Task: estimate the WC result for Fe3Ni (space group P2/m, no. 10).
Answer: magnetization M 1.99 μB/atom

Q: What does optB88-vdW give for La3FeO6 (space group Cmc21, no. 36) (spins alternating (001) planes)?
A: The magnetization M is 0.00 μB/atom.

Q: What does DFT-PBEsol give for Fe5CoRh2 (space group I4/mmm, no. 139) (-1.5% biaxial strain in the (001) plane)?
A: The magnetization M is 2.21 μB/atom.

Q: What does BEEF-vdW give for Fe4Ge (space group I4/m, no. 87) (spins up-up-down)?
A: The magnetization M is 0.53 μB/atom.